Simulation summary

formula & symmetry & case & theory & remark & ΔE$_{sub}$ [eV] \\
\hline
rock-salt ZrN & Fm-3m & F substituting for N, 1 in 16 & PET-MAD-S 1.6 (machine-learned potential) & - & 0.01 \\
cubic SrTiO$_{3}$ & Pm$\bar{3}$m & Sr-site Mg, 1 out of 7 & GGA-PBE & doubtful: it includes the strain energy of another functional's geometry & 3.40 \\
alpha-AlF$_{3}$ & R$\bar{3}$c & Al-site Si, 1 out of 8 & GGA-PBEsol & - & 5.65 \\
HgZn3S4 & P-4m2 & Cu substituting for Hg, under +1.2% of biaxial strain in the (001) plane (on the ordered crystal's own axes), 1 in 4 & GGA-PBEsol & - & 0.33 \\
Co$_{3}$PdGeSi$_{3}$ & R3 & Ge-site Zn, 1 out of 4 & GGA-PBEsol & - & -0.53 \\
C & Fmmm & substitutional N impurity, 1 out of 64 & optB88-vdW & doubtful: it includes the strain energy of another functional's geometry & 0.30 \\
NbMoAs2 & P-3m1 & Ge substituting for As (site 2 of 2), 1 in 16 & r²SCAN & - & 0.51 \\
Pb4S2SeTe & R3m & Br substituting for Se, 1 in 4 & PET-OMat-S (machine-learned potential) & - & -0.32 \\
BN & P-6m2 & C substituting for N (site 1 of 2), 1 in 24 & rVV10 & - & 4.01 \\
HfTi$_{3}$N$_{2}$ & Amm2 & N-site C (next to 1 Hf and 5 Ti), 1 out of 8 & MACE-MPA-0 (machine-learned potential) & - & 1.97 \\
W$_{3}$HfS$_{8}$ & P$\bar{6}$m2 & W-site Nb (site 2 of 2), 1 out of 9 & PBE+D3(BJ) & - & -0.89 \\
Y3Si2I & P-3m1 & P substituting for Si, 1 in 8 & SevenNet-0 (machine-learned potential) & doubtful: it relaxed to a cell whose proportions differ from the given one's by over 8% & -2.12 \\